[rVV10] Ge₂Bi₂STe₄ in R3m, point defect S(Te) (q = 0) (next to 3 Bi), cell size N_atoms = 36: calculated widest gap near the Fermi level = 0.355 eV, calculated gap between filled and empty levels = 0.355 eV
[r2SCAN+D3(BJ)] RbLuO2 in P63/mmc, (11-20) surface, 6.8 Å film: calculated smallest direct gap = 2.349 eV